Simulation summary

We ran r2SCAN on a Hf atom occupying a Zr lattice site next to an interstitial H atom (Hf_{Zr}–H_{i}) in baddeleyite (zirconium(IV) oxide) (q = -1) (remark: such values missed their lab check, which had only other elements) and found that its ΔEB(Zr 3d) relative to the perfect crystal (initial state, mean of 2 atoms 2.0 Å from the defect centre) is -0.34 eV, its defect-induced change in the 3d binding energy of one zirconium atom 2.6 Å from the center of the defect (initial-state model, relative to the perfect crystal) is -0.16 eV and its defect-induced change in the 3d binding energy of one zirconium atom 4.3 Å from the center of the defect (initial-state model, relative to the perfect crystal) is -0.30 eV.